First-principles data

RPBE predicts that W impurity at the bcc-Mo Σ13(510)[001] STGB (1 solute atom per 0.76 nm²) (remark: the same calculation in r2SCAN missed its lab check) has a segregation energy from a substitutional site in bulk Mo (negative if bound) (most stable site) of 0.03 eV.